Simulation summary

formula & case & method & remark & quadrupole coupling C_Q of ⁶⁷Zn [MHz] & field-gradient asymmetry η \\
\hline
a-InGaZnO$_4$ model prepared by cooling at 270 K/ps & Zn atom (bonded to 4 O at 1.92 to 2.15 Å), no defects, quench #7 & r2SCAN & such values missed their lab check; a learned potential made the glass & 30.0 & 0.58 \\